GLLB-SC predicts that Sc3AlN4 [C2/m] has a hole effective mass (harmonic mean over directions) of 0.482 mₑ.

HSE06@PBE predicts that Rb₃TaNb₂O₉ [Cm] (lattice fixed to that of K₃TaNb₂O₉) has a calculated minimum direct energy gap of 4.118 eV.

HSE06 gives GaAlPSb [R3m] (-3% (101̄0) biaxial strain) (remark: doubtful: the step to a band edge, which was taken from another method's bands, may not hold here) a calculated minimum direct energy gap of 0.820 eV.

r²SCAN predicts that Ga₂InBAs₄ [Pm] has a shortest B–X distance (X in the first shell) of 2.089 Å and a longest B–neighbour distance in the first coordination sphere of 2.290 Å.

PBEsol gives HfZrW2Nb2 [Imm2] (on the lattice of HfZrW2Mo2) a mean distance to the closest neighbouring atom of 2.812 Å and an avg. NN distance at the Nb site (6 neighbors) of 2.661 Å.

PBEsol predicts that YAlN₂ [P3m1] has an electron band mass of 0.31 mₑ.

SevenNet-0+D3(BJ) (machine-learned potential) gives Zn₄Si₃GeN₈ [P1] a wavenumber of the lowest-lying optical phonon at the Brillouin zone centre (negative if imaginary) of 132.8 cm^-1.

LDA gives FeNiB₂ [Pmn2₁] (-2% (001) biaxial strain) a longest B–neighbour distance in the first coordination sphere of 2.128 Å and an ε_⊥ (normal to the (001) plane) of 1.787 %.

PBE gives Ba2TiTaO6 [P4/mmm] a ΔH_f of -3.05 eV atom⁻¹.

LDA gives NaBiS2 [P4/mmm] (at 2 GPa) a cell volume per atom of 21.4 Å3/atom.

HSE06 predicts that a 2D form of SnO has a calculated bandgap of 3.33 eV.

r²SCAN gives Si₅C₃Ge₂ [I4̄m2] (-3% (001) biaxial strain) an average DOS within approximately ±0.2 eV of the Fermi level of 0.219 states/eV per atom and an average in-plane stress (σ_xx + σ_yy)/2 (tensile > 0) of -5.700 GPa.

LDA gives InGaAlAs₃ [P3m1] (remark: doubtful: the gap is so narrow that the bands may be crossed or inverted) a calculated minimum direct energy gap of 0.115 eV.

LDA gives a 2D form of HfZrSe₄ (uniaxially strained by +2% along a shortest lattice vector) an ionization energy of 5.62 eV.

PBEsol predicts that novgorodovaite (CaCH₂O₃Cl) (+2% biaxial (001) strain at constant perpendicular cell length) (remark: doubtful) has an electron band mass of 2.72 mₑ.

LDA gives HfZrNi₂Si₄ [Pm] an average DOS within approximately ±0.2 eV of the Fermi level of 0.281 states/eV per atom.